Relaxed structures from a DFT study of the reaction Zn(CH3)2(g) → ZnCH3* + CH3* (dissociative adsorption; ZnCH3 goes to the As atom and CH3 to the In atom) at a threefold atom at the trench's edge and the dimer atom that it bears (bare In and bare As) on clean InAs(001)-β2(2×4)

They can include metastable forms and reference structures, such as a clean host or a free molecule. Learned potentials proposed many of the starting structures, and made any amorphous part.

A slab (As56C2H30In44Zn), relaxed in r2SCAN+rVV10 with the first 56 atoms held:
133
Lattice="17.2042 0 0 0 17.2042 0 0 0 27.5" pbc="T T F"
H 0.987 0 6
H 3.314 0 6
H 7.615 0 6
H 9.589 0 6
H 11.916 0 6
H 16.217 0 6
H 3.314 4.301 6
H 5.288 4.301 6
H 7.615 4.301 6
H 11.916 4.301 6
H 13.89 4.301 6
H 16.217 4.301 6
H 0.987 8.602 6
H 3.314 8.602 6
H 7.615 8.602 6
H 9.589 8.602 6
H 11.916 8.602 6
H 16.217 8.602 6
H 3.314 12.903 6
H 5.288 12.903 6
H 7.615 12.903 6
H 11.916 12.903 6
H 13.89 12.903 6
H 16.217 12.903 6
As 2.15 0 6.994
As 6.452 0 6.994
As 10.753 0 6.994
As 15.054 0 6.994
As 2.15 4.301 6.994
As 6.452 4.301 6.994
As 10.753 4.301 6.994
As 15.054 4.301 6.994
As 2.15 8.602 6.994
As 6.452 8.602 6.994
As 10.753 8.602 6.994
As 15.054 8.602 6.994
As 2.15 12.903 6.994
As 6.452 12.903 6.994
As 10.753 12.903 6.994
As 15.054 12.903 6.994
In 2.15 2.15 8.514
In 6.452 2.15 8.514
In 10.753 2.15 8.514
In 15.054 2.15 8.514
In 2.15 6.452 8.514
In 6.452 6.452 8.514
In 10.753 6.452 8.514
In 15.054 6.452 8.514
In 2.15 10.753 8.514
In 6.452 10.753 8.514
In 10.753 10.753 8.514
In 15.054 10.753 8.514
In 2.15 15.054 8.514
In 6.452 15.054 8.514
In 10.753 15.054 8.514
In 15.054 15.054 8.514
As 12.896 2.087 9.968
As 4.325 2.178 10.027
As 8.619 2.248 10.016
As 0.048 2.258 9.967
As 8.619 6.347 10.02
As 4.325 6.421 10.03
As 12.897 10.708 9.97
As 4.326 10.778 10.026
As 0.049 10.855 9.965
As 8.62 10.86 10.018
As 4.327 15.022 10.029
As 8.622 14.954 10.025
As 17.191 6.43 10.13
As 12.971 6.454 10.14
As 12.97 15.042 10.136
As 17.194 15.017 10.126
In 8.703 0.002 11.369
In 8.696 8.604 11.353
In 16.988 0.122 11.469
In 4.386 8.601 11.465
In 16.976 8.737 11.491
In 4.389 17.202 11.462
In 13.315 0.059 11.572
In 13.118 4.173 11.569
In 4.437 4.298 11.636
In 13.33 8.685 11.577
In 13.163 12.78 11.599
In 4.44 12.898 11.635
In 17.18 4.247 11.689
In 8.652 4.293 11.694
In 17.14 12.833 11.697
In 8.679 12.903 11.704
As 2.098 0.003 12.837
As 10.942 0.001 12.816
As 2.099 8.61 12.846
As 6.573 8.597 12.85
As 10.942 8.61 12.785
As 6.569 17.201 12.854
As 15.122 3.39 13.184
As 2.261 4.3 13.221
As 10.852 4.274 13.191
As 2.257 12.896 13.204
As 10.885 12.894 13.221
As 15.182 0.891 13.259
As 6.531 4.291 13.332
As 15.173 9.533 13.279
As 15.124 12.034 13.252
As 6.541 12.896 13.327
H 13.614 6.501 13.898
In 2.896 1.978 14.338
In 2.912 6.623 14.324
In 10.272 6.608 14.312
In 2.908 10.59 14.338
In 10.205 10.581 14.324
In 2.897 15.213 14.317
In 10.196 15.21 14.322
In 10.265 1.976 14.391
In 6.557 1.895 14.668
In 6.582 6.688 14.652
In 6.572 10.501 14.658
In 6.555 15.29 14.654
C 13.669 6.213 14.954
H 12.742 1.834 15.104
Zn 13.444 4.291 15.188
H 14.645 6.545 15.322
H 12.922 6.807 15.5
C 12.858 2.576 15.909
As 8.686 7.332 16.237
As 4.484 7.359 16.239
As 4.481 9.842 16.249
As 4.456 15.952 16.24
As 4.457 1.232 16.252
As 8.634 1.233 16.267
As 8.665 9.816 16.256
As 8.644 15.953 16.256
H 11.927 2.667 16.481
H 13.595 2.135 16.588

A slab (As56C2H30In44Zn), relaxed in r2SCAN+rVV10 with the first 56 atoms held:
133
Lattice="17.2042 0 0 0 17.2042 0 0 0 27.5" pbc="T T F"
H 0.987 0 6
H 3.314 0 6
H 7.615 0 6
H 9.589 0 6
H 11.916 0 6
H 16.217 0 6
H 3.314 4.301 6
H 5.288 4.301 6
H 7.615 4.301 6
H 11.916 4.301 6
H 13.89 4.301 6
H 16.217 4.301 6
H 0.987 8.602 6
H 3.314 8.602 6
H 7.615 8.602 6
H 9.589 8.602 6
H 11.916 8.602 6
H 16.217 8.602 6
H 3.314 12.903 6
H 5.288 12.903 6
H 7.615 12.903 6
H 11.916 12.903 6
H 13.89 12.903 6
H 16.217 12.903 6
As 2.15 0 6.994
As 6.452 0 6.994
As 10.753 0 6.994
As 15.054 0 6.994
As 2.15 4.301 6.994
As 6.452 4.301 6.994
As 10.753 4.301 6.994
As 15.054 4.301 6.994
As 2.15 8.602 6.994
As 6.452 8.602 6.994
As 10.753 8.602 6.994
As 15.054 8.602 6.994
As 2.15 12.903 6.994
As 6.452 12.903 6.994
As 10.753 12.903 6.994
As 15.054 12.903 6.994
In 2.15 2.15 8.514
In 6.452 2.15 8.514
In 10.753 2.15 8.514
In 15.054 2.15 8.514
In 2.15 6.452 8.514
In 6.452 6.452 8.514
In 10.753 6.452 8.514
In 15.054 6.452 8.514
In 2.15 10.753 8.514
In 6.452 10.753 8.514
In 10.753 10.753 8.514
In 15.054 10.753 8.514
In 2.15 15.054 8.514
In 6.452 15.054 8.514
In 10.753 15.054 8.514
In 15.054 15.054 8.514
As 12.895 2.107 9.971
As 4.325 2.173 10.024
As 8.621 2.249 10.019
As 0.049 2.252 9.964
As 8.622 6.347 10.024
As 4.326 6.421 10.029
As 12.895 10.709 9.97
As 4.325 10.782 10.024
As 0.048 10.855 9.963
As 8.621 10.858 10.019
As 4.327 15.028 10.03
As 8.621 14.953 10.025
As 12.97 6.442 10.139
As 17.193 6.412 10.129
As 12.97 15.046 10.139
As 17.193 15.017 10.129
In 8.689 0.001 11.37
In 8.7 8.604 11.357
In 4.39 0 11.47
In 16.982 0.124 11.474
In 4.381 8.604 11.459
In 16.979 8.725 11.471
In 13.323 0.074 11.563
In 13.163 4.176 11.6
In 4.437 4.293 11.627
In 13.326 8.675 11.56
In 13.163 12.78 11.598
In 4.435 12.903 11.631
In 17.136 4.225 11.699
In 8.671 4.293 11.7
In 17.135 12.83 11.696
In 8.673 12.902 11.703
As 2.098 0.009 12.842
As 10.941 -0.001 12.807
As 2.094 8.61 12.84
As 6.568 8.622 12.844
As 10.946 8.6 12.805
As 6.566 0.034 12.869
As 2.257 4.283 13.204
As 10.877 4.275 13.219
As 2.251 12.898 13.2
As 10.882 12.889 13.215
As 15.176 0.912 13.26
As 15.12 3.413 13.253
As 6.533 4.292 13.319
As 15.176 9.515 13.259
As 15.12 12.016 13.251
As 6.534 12.908 13.323
In 10.188 1.971 14.343
In 2.893 6.603 14.302
In 10.196 6.596 14.298
In 2.893 10.591 14.334
In 10.197 10.583 14.326
In 2.892 15.213 14.316
In 10.196 15.206 14.311
In 2.903 1.978 14.351
In 6.551 6.691 14.617
In 6.551 15.304 14.645
In 6.553 1.926 14.712
In 6.553 10.518 14.661
As 4.458 7.375 16.216
As 8.643 7.371 16.225
As 4.455 15.94 16.24
As 8.647 15.934 16.249
As 4.457 1.218 16.274
As 8.649 1.212 16.28
As 4.46 9.856 16.252
As 8.645 9.851 16.259
H 5.647 4.249 16.732
H 7.422 4.267 16.69
C 6.547 4.421 17.332
H 6.574 3.652 18.109
Zn 6.546 6.202 18.119
H 6.554 8.704 18.577
C 6.542 7.804 19.195
H 5.65 7.844 19.825
H 7.421 7.835 19.844

A slab (As56C2H30In44Zn), relaxed in r2SCAN+rVV10 with the first 56 atoms held:
133
Lattice="17.2042 0 0 0 17.2042 0 0 0 27.5" pbc="T T F"
H 0.987 0 6
H 3.314 0 6
H 7.615 0 6
H 9.589 0 6
H 11.916 0 6
H 16.217 0 6
H 3.314 4.301 6
H 5.288 4.301 6
H 7.615 4.301 6
H 11.916 4.301 6
H 13.89 4.301 6
H 16.217 4.301 6
H 0.987 8.602 6
H 3.314 8.602 6
H 7.615 8.602 6
H 9.589 8.602 6
H 11.916 8.602 6
H 16.217 8.602 6
H 3.314 12.903 6
H 5.288 12.903 6
H 7.615 12.903 6
H 11.916 12.903 6
H 13.89 12.903 6
H 16.217 12.903 6
As 2.15 0 6.994
As 6.452 0 6.994
As 10.753 0 6.994
As 15.054 0 6.994
As 2.15 4.301 6.994
As 6.452 4.301 6.994
As 10.753 4.301 6.994
As 15.054 4.301 6.994
As 2.15 8.602 6.994
As 6.452 8.602 6.994
As 10.753 8.602 6.994
As 15.054 8.602 6.994
As 2.15 12.903 6.994
As 6.452 12.903 6.994
As 10.753 12.903 6.994
As 15.054 12.903 6.994
In 2.15 2.15 8.514
In 6.452 2.15 8.514
In 10.753 2.15 8.514
In 15.054 2.15 8.514
In 2.15 6.452 8.514
In 6.452 6.452 8.514
In 10.753 6.452 8.514
In 15.054 6.452 8.514
In 2.15 10.753 8.514
In 6.452 10.753 8.514
In 10.753 10.753 8.514
In 15.054 10.753 8.514
In 2.15 15.054 8.514
In 6.452 15.054 8.514
In 10.753 15.054 8.514
In 15.054 15.054 8.514
As 12.895 2.107 9.97
As 4.325 2.173 10.024
As 8.621 2.249 10.018
As 0.049 2.252 9.964
As 8.622 6.347 10.024
As 4.326 6.422 10.029
As 12.895 10.709 9.97
As 4.324 10.782 10.024
As 0.048 10.854 9.963
As 8.621 10.858 10.019
As 4.327 15.027 10.03
As 8.621 14.953 10.025
As 12.969 6.443 10.139
As 17.193 6.413 10.129
As 12.969 15.046 10.138
As 17.193 15.016 10.129
In 8.69 0 11.369
In 8.7 8.604 11.357
In 4.39 0 11.47
In 16.981 0.123 11.474
In 4.379 8.604 11.459
In 16.978 8.725 11.471
In 13.324 0.074 11.563
In 13.164 4.176 11.6
In 4.437 4.293 11.627
In 13.326 8.676 11.561
In 13.164 12.78 11.598
In 4.435 12.902 11.631
In 17.135 4.226 11.699
In 8.671 4.293 11.7
In 17.135 12.83 11.697
In 8.673 12.902 11.704
As 2.097 0.009 12.841
As 10.942 -0.001 12.806
As 2.093 8.609 12.841
As 6.566 8.624 12.843
As 10.945 8.6 12.805
As 6.567 0.034 12.868
As 2.256 4.283 13.203
As 10.877 4.275 13.219
As 2.251 12.897 13.2
As 10.883 12.888 13.215
As 15.176 0.911 13.261
As 15.12 3.414 13.254
As 6.534 4.293 13.317
As 15.176 9.515 13.26
As 15.12 12.017 13.252
As 6.534 12.908 13.323
In 2.903 1.979 14.349
In 10.188 1.97 14.342
In 2.893 6.603 14.302
In 10.194 6.595 14.298
In 2.893 10.591 14.334
In 10.197 10.583 14.327
In 2.892 15.214 14.315
In 10.197 15.206 14.31
In 6.551 6.691 14.615
In 6.551 15.304 14.644
In 6.554 1.927 14.712
In 6.553 10.519 14.662
As 4.459 7.376 16.216
As 8.641 7.371 16.225
As 4.455 15.94 16.239
As 8.647 15.933 16.248
As 4.458 1.218 16.272
As 8.649 1.211 16.28
As 4.461 9.857 16.253
As 8.645 9.851 16.26
H 5.667 4.258 16.693
H 7.442 4.262 16.701
C 6.552 4.421 17.318
H 6.55 3.651 18.095
Zn 6.542 6.201 18.111
H 6.57 8.698 18.61
C 6.525 7.787 19.211
H 5.611 7.827 19.809
H 7.379 7.795 19.893
